| Crystal | Case | Theory | Remark | Result |
|---|---|---|---|---|
| GaMe3 adsorbed on Si(111), with one Cl on each top Si atom | associative (non-dissociative) adsorption at 0.87 nm⁻² | HSE06-D3//r²SCAN+rVV10 | not checked against measurements | E_ads (negative for stable adsorption) -0.42 eV |
| low-density a-InGaZnO4 model with ρ = 5.24 g·cm⁻³ | O atom (bonded to 2 Ga and 1 Zn; 3.58 Å from the defect) at an O vacancy holding one H (charge +1; as H on metal; the missing O was bonded to 1 In and 2 Zn; nearest metals Zn at 1.8 Å, In at 2.2 Å, Zn at 2.9 Å, Ga at 3.1 Å and Ga at 3.2 Å) | r²SCAN | such values missed their lab check; a learned potential made the glass | oxygen-17 quadrupolar coupling C_Q 5.49 MHz; electric field gradient asymmetry parameter 0.22 |
| Si-doped InAs (F-43m, 6.6×10²⁰ cm⁻³, 3.7% of As sites substituted) | neutral dopants in a periodic supercell, lattice constants fixed at the undoped r2SCAN+rVV10 values, without SOC | r²SCAN | not checked against measurements | VBM position above E_F 0.201 eV; Fermi level position below the conduction band minimum 0.319 eV |
| gaseous AlH(OSiH3) | name: hydrido(siloxo)aluminium | ωB97X-D3(BJ) | - | ZPE correction 0.960 eV; ω_min (harmonic) 47 1/cm; highest harmonic frequency ω_max 2251 1/cm |
| the reaction Ru(cymene)(tmm)(g) + 2 (CH3)3CNH2(g) → Ru(s) + 10 C2H4(g) + 2 HCN(g) | cymene: p-cymene, tmm: trimethylenemethane | RPBE//rev-vdW-DF2 | this method missed its lab check, putting depositions too far uphill | ΔE_rxn (electronic) 7.62 eV; reaction free energy at 200 °C with each gas at 1 bar -0.43 eV; reaction free energy at 300 °C with each gas at 1 bar -1.92 eV; reaction free energy at 400 °C with each gas at 1 bar -3.38 eV |
| the reaction WO(CH3)F3* + H* → WOF3* + CH4* on W(110) | - | harmonic transition-state theory on rev-vdW-DF2 | this method missed its lab check on barriers | 200 °C forward rate constant per site at unit coverages, log10(k/s⁻¹) 0.5; 300 °C forward rate constant per site at unit coverages, log10(k/s⁻¹) 2.9; 400 °C forward rate constant per site at unit coverages, log10(k/s⁻¹) 4.5; 300 °C reverse rate constant per site at unit coverages, log10(k/s⁻¹) -1.9 |
| a free-standing (010) film of 6 cation layers cut from polar orthorhombic (Pca21) HfO2 | polar axis c, with 2 HF taken up on each face per 26 Å² cell | r²SCAN+rVV10 | not checked against measurements | surface energy (mean of both faces, relative to the crystal and free HF at 0 K) -0.81 J/m2; energy measured from the monoclinic (P21/c) bulk and a reservoir of free HF at 0 K -177.7 meV per cation; ΔE_bulk of the parent phase relative to the m-phase (P21/c) 44.8 meV per cation; binding energy per adsorbed HF relative to the pristine film (negative for favorable binding) -2.581 eV |
| carbon-doped oxide (SiCOH) with one CH3 per Si (amorphous Si22C22O33H66 model) | reaction Si-CH3 + NH3 → Si-NH2 + CH4 of one molecule with one Si-CH3 bond, one bond chosen as representative, 1.84 Å long, coordination 3 O + 1 C at the attacked Si and 3 H + 1 Si at the leaving C, angles to the bond at that C 109°, 111°, 113° | rev-vdW-DF2 on r²SCAN+rVV10 geometries | not checked against measurements; the glass is a bond-switching model; other bonds change too | pre-reactive complex energy relative to the separated reactants (free molecule and empty glass) 0.45 eV |